## AuPdY in Cmcm, orthorhombic, (130) face
the study of adsorption in HSE06 (starting from r2SCAN's structures) results
C adsorption energy (HSE06): 3.718 eV
E$_{ads}$ of CH$_{3}$ (HSE06): 0.52 eV
HSE06-calculated ΔE_C* − ΔE_CH$_{3}$*: 3.20 eV

## Ni$_{2}$B in I4/mcm, tetragonal, (211) face
the study of adsorption in HSE06 (starting from r2SCAN's structures) results
C adsorption energy (HSE06): 2.319 eV
E$_{ads}$ of CH$_{3}$ (HSE06): 0.32 eV
HSE06-calculated ΔE_C* − ΔE_CH$_{3}$*: 2.00 eV

## SnPd$_{5}$Mg$_{2}$ in Pbam, orthorhombic, (201) face
the study of adsorption in HSE06 (starting from r2SCAN's structures) results
C adsorption energy (HSE06): 3.505 eV
E$_{ads}$ of CH$_{3}$ (HSE06): 0.78 eV
HSE06-calculated ΔE_C* − ΔE_CH$_{3}$*: 2.73 eV